{"formula": "the gas-phase ligand exchange Pt(CH2CHCH2)2 + SiH2Cl2 → Pt(CH2CHCH2)Cl + SiH2ClCH2CHCH2", "xc": "transition-state theory with Eckart tunneling on PW6B95-D3(BJ)//ωB97X-D3(BJ)", "remark": "not checked against measurements", "log10 k at 100 °C (high-pressure limit, k in cm³ molecule⁻¹ s⁻¹)": -26.2, "log10 k at 200 °C (high-pressure limit, k in cm³ molecule⁻¹ s⁻¹)": -23.9, "log10 k at 300 °C (high-pressure limit, k in cm³ molecule⁻¹ s⁻¹)": -22.4, "log10 k at 400 °C (high-pressure limit, k in cm³ molecule⁻¹ s⁻¹)": -21.3}
{"formula": "gas-phase silyl group transfer between SiH3N(CH3)2 and Si2H6 producing CH3N(CH3)SiH2SiH3 and SiH4", "xc": "transition-state theory with Eckart tunneling on PBE0-D3(BJ)//ωB97X-D3(BJ)", "remark": "not checked against measurements", "log10 k at 100 °C (high-pressure limit, k in cm³ molecule⁻¹ s⁻¹)": -43.6, "log10 k at 200 °C (high-pressure limit, k in cm³ molecule⁻¹ s⁻¹)": -37.6, "log10 k at 300 °C (high-pressure limit, k in cm³ molecule⁻¹ s⁻¹)": -33.7, "log10 k at 400 °C (high-pressure limit, k in cm³ molecule⁻¹ s⁻¹)": -30.9}
{"formula": "bimolecular oxidative-addition reaction between RhCl(CO)2(g) and CH3OH(g) producing RhH(CH3O)Cl(CO)2(g)", "xc": "transition-state theory with Eckart tunneling on CCSD(T)//ωB97X-D3(BJ)", "remark": "the same calculation in ωB97M-V missed its lab check on rates; may be far slower at low pressure; its basis overbinds saddles with such heavy atoms, so the barrier is probably too low", "log10 k at 100 °C (high-pressure limit, k in cm³ molecule⁻¹ s⁻¹)": -24.2, "log10 k at 200 °C (high-pressure limit, k in cm³ molecule⁻¹ s⁻¹)": -22.2, "log10 k at 300 °C (high-pressure limit, k in cm³ molecule⁻¹ s⁻¹)": -20.9, "log10 k at 400 °C (high-pressure limit, k in cm³ molecule⁻¹ s⁻¹)": -19.9}
{"formula": "abstraction Ta(CH3)3Cl2(g) + SiH3(g) → Ta(CH3)3Cl(g) + SiH3Cl(g)", "xc": "transition-state theory with Eckart tunneling on r2SCAN-D4//ωB97X-D3(BJ)", "remark": "not checked against measurements; part of the path wasn't followed, so the barrier may be higher; overstated, as the saddle lies below the reactants; strong spin-orbit coupling is left out", "log10 k at 100 °C (high-pressure limit, k in cm³ molecule⁻¹ s⁻¹)": -14.3, "log10 k at 200 °C (high-pressure limit, k in cm³ molecule⁻¹ s⁻¹)": -14.1, "log10 k at 300 °C (high-pressure limit, k in cm³ molecule⁻¹ s⁻¹)": -13.9, "log10 k at 400 °C (high-pressure limit, k in cm³ molecule⁻¹ s⁻¹)": -13.7}
{"formula": "gas-phase oxidative addition IrCp(CO) + CH4 → IrH(CH3)Cp(CO)", "xc": "transition-state theory with Eckart tunneling on ωB97M-V//ωB97X-D3(BJ)", "remark": "this method missed its lab check on rates; needs a change of spin, so may be far slower; may be far slower at low pressure; a path in another spin may be far faster; strong spin-orbit coupling is left out", "log10(k∞/cm³ molecule⁻¹ s⁻¹) at 100 °C on the triplet surface": -32.3, "log10(k∞/cm³ molecule⁻¹ s⁻¹) at 200 °C on the triplet surface": -28.1, "log10(k∞/cm³ molecule⁻¹ s⁻¹) at 300 °C on the triplet surface": -25.2, "log10(k∞/cm³ molecule⁻¹ s⁻¹) at 400 °C on the triplet surface": -23.1}
{"formula": "exchange reaction TaI5(g) + Si2H6(g) → TaHI4(g) + SiH3SiH2I(g)", "xc": "transition-state theory with Eckart tunneling on PBE0-D3(BJ)//ωB97X-D3(BJ)", "remark": "not checked against measurements", "log10 k at 100 °C (high-pressure limit, k in cm³ molecule⁻¹ s⁻¹)": -21.7, "log10 k at 200 °C (high-pressure limit, k in cm³ molecule⁻¹ s⁻¹)": -20.3, "log10 k at 300 °C (high-pressure limit, k in cm³ molecule⁻¹ s⁻¹)": -19.3, "log10 k at 400 °C (high-pressure limit, k in cm³ molecule⁻¹ s⁻¹)": -18.6}
{"formula": "the gas-phase oxidative addition RhCl(PF3) + SiH4 → RhH(SiH3)Cl(PF3)", "xc": "transition-state theory with Eckart tunneling on PBE0-D3(BJ)//ωB97X-D3(BJ)", "remark": "the same calculation in ωB97M-V missed its lab check on rates; needs a change of spin, so may be far slower; may be far slower at low pressure; a path in another spin may be far faster", "log10(k∞/cm³ molecule⁻¹ s⁻¹) at 100 °C on the triplet surface": -17.9, "log10(k∞/cm³ molecule⁻¹ s⁻¹) at 200 °C on the triplet surface": -16.7, "log10(k∞/cm³ molecule⁻¹ s⁻¹) at 300 °C on the triplet surface": -15.9, "log10(k∞/cm³ molecule⁻¹ s⁻¹) at 400 °C on the triplet surface": -15.3}
{"formula": "gas-phase silyl group transfer between InCl3 and Si2H6 producing In(SiH3)Cl2 and SiH3Cl", "xc": "transition-state theory with Eckart tunneling on ωB97M-V//ωB97X-D3(BJ)", "remark": "not checked against measurements", "log10 k at 100 °C (high-pressure limit, k in cm³ molecule⁻¹ s⁻¹)": -28.9, "log10 k at 200 °C (high-pressure limit, k in cm³ molecule⁻¹ s⁻¹)": -25.8, "log10 k at 300 °C (high-pressure limit, k in cm³ molecule⁻¹ s⁻¹)": -23.7, "log10 k at 400 °C (high-pressure limit, k in cm³ molecule⁻¹ s⁻¹)": -22.2}
{"formula": "gas-phase silyl group transfer between Rh(CH2CHCH2)(CO)2 and SiH4 producing Rh(SiH3)(CO)2 and CH3CHCH2", "xc": "transition-state theory with Eckart tunneling on CCSD(T)//ωB97X-D3(BJ)", "remark": "not checked against measurements; its basis overbinds saddles with such heavy atoms, so the barrier is probably too low", "log10 k at 100 °C (high-pressure limit, k in cm³ molecule⁻¹ s⁻¹)": -20.1, "log10 k at 200 °C (high-pressure limit, k in cm³ molecule⁻¹ s⁻¹)": -18.6, "log10 k at 300 °C (high-pressure limit, k in cm³ molecule⁻¹ s⁻¹)": -17.6, "log10 k at 400 °C (high-pressure limit, k in cm³ molecule⁻¹ s⁻¹)": -16.9}
{"formula": "gas-phase reaction HCl + Si(OH)3(Si(OH)3) → SiH(OH)3 + SiCl(OH)3", "case": "second reactant: a molecular model of an oxygen vacancy, which is an Si-Si bond; surface modeled: silica", "xc": "transition-state theory with Eckart tunneling on CCSD(T)//ωB97X-D3(BJ)", "remark": "not checked against measurements", "log10 k at 100 °C (high-pressure limit, k in cm³ molecule⁻¹ s⁻¹)": -26.6, "log10 k at 200 °C (high-pressure limit, k in cm³ molecule⁻¹ s⁻¹)": -23.9, "log10 k at 300 °C (high-pressure limit, k in cm³ molecule⁻¹ s⁻¹)": -22.1, "log10 k at 400 °C (high-pressure limit, k in cm³ molecule⁻¹ s⁻¹)": -20.8}
{"formula": "gas-phase oxidative addition MoCp(CO)(NO) + CH4 → MoH(CH3)Cp(CO)(NO)", "xc": "transition-state theory with Eckart tunneling on PBE0-D3(BJ)//ωB97X-D3(BJ) (ωB97X-V for some structures)", "remark": "the same calculation in ωB97M-V missed its lab check on rates; may be far slower at low pressure", "log10 k at 100 °C (high-pressure limit, k in cm³ molecule⁻¹ s⁻¹)": -12.2, "log10 k at 200 °C (high-pressure limit, k in cm³ molecule⁻¹ s⁻¹)": -12.4, "log10 k at 300 °C (high-pressure limit, k in cm³ molecule⁻¹ s⁻¹)": -12.5, "log10 k at 400 °C (high-pressure limit, k in cm³ molecule⁻¹ s⁻¹)": -12.5}
{"formula": "gas-phase reaction Hf(MeCp)2(CH3)2 + Si(NH2)4 → Hf(NHSi(NH2)3)(MeCp)(CH3)2 + MeCpH", "case": "second reactant: a molecular model of an amino group; surface modeled: silicon nitride; MeCpH: 1-methylcyclopentadiene", "xc": "transition-state theory with Eckart tunneling on PW6B95-D3(BJ)//ωB97X-D3(BJ)", "remark": "not checked against measurements; another of the model's groups binds in the highest saddle, which may lie too low", "log10 k at 100 °C (high-pressure limit, k in cm³ molecule⁻¹ s⁻¹)": -28.4, "log10 k at 200 °C (high-pressure limit, k in cm³ molecule⁻¹ s⁻¹)": -25.9, "log10 k at 300 °C (high-pressure limit, k in cm³ molecule⁻¹ s⁻¹)": -24.3, "log10 k at 400 °C (high-pressure limit, k in cm³ molecule⁻¹ s⁻¹)": -23.1}